First-principles data

formula; symmetry; method; bulk modulus B0 [GPa]
In4P2BiSb; P-4m2; PET-OMAD-S (machine-learned potential); 48
YAlB; Cmcm, orthorhombic; DFT (PBEsol); 88
Ti₂WAl₃; Cmmm, orthorhombic; PET-OMAD-S (machine-learned potential); 133
Rb₂KNaPt₂C₄; Cm, monoclinic; PET-OMAD-S (machine-learned potential); 42
CdZn₆S₇; R3m, rhombohedral; MACE-MPA-0 (machine-learned potential); 67
Sr2SiGeN4; I-4; DFT (PBEsol); 127
InAl4N5; I-4; PET-OMAD-S (machine-learned potential); 182
Cd₂ZnF₆; P3̄m1, trigonal; DFT (PBEsol); 110
W₃Fe; Cmmm, orthorhombic; DFT (PBEsol); 283
TiCuAl2; R3m; PET-OMat-S (machine-learned potential); 104
HgAg2SiS4; I-42m; DFT (r2SCAN); 63
NbNi₃; Fmmm, orthorhombic; PET-OMAD-S (machine-learned potential); 211
KSeO₂H; P2₁/m, monoclinic; hybrid DFT (HSE06); 12
Zr₃Ti₃Ge₂Sb; P6̄2m, hexagonal; MACE-MPA-0 (machine-learned potential); 138
HgGa₄P₄Se; R3m, rhombohedral; PET-MAD-S 1.6 (machine-learned potential); 72
Ir₄Pt₂NiRhAl₄; I4mm, tetragonal; PET-OMat-S (machine-learned potential); 218
MnSb₂; I4/mcm, tetragonal; hybrid DFT (HSE06); 61
LaAu₃Cu₂; P6/mmm, hexagonal; MACE-MPA-0 (machine-learned potential); 96
Rb2CaMgSb2; P-4m2; PET-OMAD-S (machine-learned potential); 20
ZrNbMn₂; P4/mmm, tetragonal; DFT (PBEsol); 196
Cd₂Sn₂AsBiSb₂; C2, monoclinic; PET-MAD-S 1.6 (machine-learned potential); 42
ZrPd₂Au; I4/mmm, tetragonal; hybrid DFT (HSE06); 177
Mn₃Si₄; I4/mmm, tetragonal; hybrid DFT (HSE06); 252
Fe2CoPt2Ni; P4mm; MACE-MPA-0 (machine-learned potential); 216
NiAgAl₂; Fm3̄m, cubic; PET-OMat-S (machine-learned potential); 128
ZnMg₄Se₂Te₃; I4̄m2, tetragonal; MACE-MPA-0 (machine-learned potential); 42
HfSc2Mn3Ge3; Amm2; PET-OMat-S (machine-learned potential); 109
Nb₄B₂SnS; P6̄m2, hexagonal; DFT (PBEsol); 180
YScSn; P4/nmm, tetragonal; hybrid DFT (HSE06); 69
In₂Ga₂PSb₃; Cm, monoclinic; DFT (PBEsol); 52
La₂PtNiN; P4/mmm, tetragonal; hybrid DFT (HSE06); 111
Ca₃Cd₂Sb₄; C2/m, monoclinic; PET-OMat-S (machine-learned potential); 34